Calculated properties

Task: estimate the HSE06 on r²SCAN+rVV10 geometries result for antipolar orthorhombic (Pbca) ZrO2 co-doped with 6.25 cat.% Sr and 12.5 cat.% Nb (0 GPa, Zr26Nb4Sr2O64 quasirandom supercell, single configuration) (remark: not checked against measurements).
Answer: highest filled level relative to the polar Pca21 phase's (aligned at the anions) 0.37 eV and lowest empty level relative to the polar Pca21 phase's (aligned at the anions) -0.16 eV

Q: What does HSE06 on r²SCAN+rVV10 geometries give for (Sc, W)-codoped t-Hf0.5Zr0.5O2 (P42/nmc) with dopants on 6.25% and 3.12% of cation sites, respectively (0 GPa, Zr15Hf14Sc2WO64 quasirandom supercell, single configuration) (remark: not checked against measurements)?
A: The highest filled level relative to the polar Pca21 phase's (aligned at the anions) is -0.16 eV and the lowest empty level relative to the polar Pca21 phase's (aligned at the anions) is 0.15 eV.

Q: What does HSE06 on r²SCAN+rVV10 geometries give for t-HfO2 (space group P42/nmc) co-doped with 3.12% La and 3.12% Y on cation sites plus 1.56% compensating V_O per O site (0 GPa, Hf30LaYO63 quasirandom supercell, single configuration) (remark: not checked against measurements; the tetragonal cell is distorted, and is tetragonal only on average)?
A: The highest filled level relative to the polar Pca21 phase's (aligned at the anions) is -0.05 eV and the lowest empty level relative to the polar Pca21 phase's (aligned at the anions) is 0.83 eV.

Q: What does HSE06 on r²SCAN+rVV10 geometries give for antipolar orthorhombic Hf0.5Zr0.5O2 (space group Pbca) in which aluminum substitutes for 6.25% of the cations and fluorine for 3.12% of the anions (0 GPa, Hf15Zr15Al2O62F2 quasirandom supercell, single configuration) (remark: not checked against measurements)?
A: The highest filled level relative to the polar Pca21 phase's (aligned at the anions) is 0.09 eV and the lowest empty level relative to the polar Pca21 phase's (aligned at the anions) is -0.17 eV.